DFT results

Calculations on LiCo5S8 [F-43m, #216] with r²SCAN yield a Co 3d orbital occupancy per atom of 7.6, a Co 3d-band center vs. EF (occupied states) of -1.89 eV, a S 3p orbital occupancy per atom of 4.6 and a S 3p-band center vs. EF (occupied states) of -3.71 eV.